First-principles data

PBEsol run on MgPbP2 in I-42d, +1.6% uniaxial strain parallel to [001] finished: strong-absorption onset (α = 10 μm⁻¹) = 1.273 eV, R(589 nm) = 35.72 %, real refractive index (589 nm) = 3.273, extinction coefficient κ (λ = 589 nm) = 1.453, real refractive index (193 nm) = 1.352, extinction coefficient κ (λ = 193 nm) = 2.341